H-covered Ge(110) with one adatom bound to each topmost Ge, etch step (*Ge)(*GeH)2Ge• + CCl4(g) → (*Ge)(*GeH)2GeCl + CCl3(g) (the dangling bond taking Cl from CCl4), A_cell = 1.36 nm² by HSE06-D3(BJ)//r²SCAN+rVV10 (remark: its k-points omit Γ, so the gap may be too wide) => calculated gap of the thin slab with its surface states (before the step) 1.14 eV, highest occupied level of the slab (before the step, relative to vacuum) -5.04 eV, lowest unoccupied level of the slab (before the step, relative to vacuum) -3.90 eV, calculated gap of the thin slab with its surface states (at the transition state) 1.02 eV, calculated gap of the thin slab with its surface states (after the step, with any gaseous product gone) 2.47 eV, highest occupied level of the slab (after the step, with any gaseous product gone, relative to vacuum) -5.38 eV
amorphous SiO2 surface with 1.4 free OH/nm², etch step (*O)2Si(OH)2 + H2O(g) → (*O)Si(OH)3 + *OH (H2O breaking the Si-O back bond, with a neighbouring group of the surface as the proton's relay; once the site has reacted with 1 H2O), reaction site: Si, initial bonds to O: 1.61, 1.62, 1.63 and 1.63 Å, bond broken: 1.63 Å, cell area: 1.45 nm² by HSE06-D3(BJ)//r²SCAN+rVV10 (remark: one patch of a glass that a learned potential made; one site of one small amorphous model; the surface is metastable, as it has a lower form) => calculated gap of the thin slab with its surface states (before the step) 6.86 eV, highest occupied level of the slab (before the step, relative to vacuum) -8.57 eV, lowest unoccupied level of the slab (before the step, relative to vacuum) -1.71 eV, calculated gap of the thin slab with its surface states (with the products adsorbed) 6.97 eV
adsorbate-free cubic-phase TaN(100) with structural distortion, C atom (bonded to F and 2 C) of intact adsorbed hexafluorobutadiene, areal coverage of 0.65 per square nanometer by PBEsol ΔSCF on r²SCAN+rVV10 geometries (remark: not checked against measurements; the thin slab distorts; the surface is metastable, as it has a lower form; the slab is probably too thin, so it may be 0.4 eV off; at best metastable, as a reacted form is lower) => core-level C 1s binding-energy shift (relative to C bonded to 2 C and F in gaseous C4F6, after adding the adsorbate-free surface's work function) -3.74 eV
amorphous In-Ga oxide (In:Ga = 1:5), Ga atom (bonded to 4 O at 1.81 to 1.88 Å) (the higher in coupling of 2 such), defect-free, quenched sample 6 by r²SCAN with semicore states (remark: such values missed their lab check; a learned potential made the glass) => quadrupole coupling C_Q of ⁷¹Ga 24.6 MHz